Calculated properties

Formula	Space group	Case	Method	Remark	Total magnetic moment per cell [Bohr magnetons]	Maximum local spin moment [Bohr magnetons]
Co-åkermanite (CoCa₂Si₂O₇)	-	substitutional Al impurity at the Co site, 1 out of 4	r2SCAN	-	8	2.473
Cu2ZnSiS4	Pmn21	Sc substituting for Zn, 1 in 4	r2SCAN+rVV10	-	1	0.514
cubic barium stannate	-	substitutional Ru impurity at the Sn site, 1 out of 8	LDA	-	2.074	1.338
UPd2S4	C2/c	P substituting for S, 1 in 16	BEEF-vdW	-	7	2.064
cubic gallium nitride	-	substitutional Se impurity at the Ga site, 1 out of 16	r2SCAN	-	1	0.426
SnWS₄	#164	neutral S-on-W antisite, cell size N_atoms = 48	CAM-B3LYP	doubtful	0.500	0.094
HfTi2O6	P1	neutral O vacancy (site 1 of 6), 36-atom cell	TASK	-	2	0.779
magnesium metavanadate	#15	substitutional In impurity at the Mg site, 1 out of 4	PBEsol+U	-	1	0.319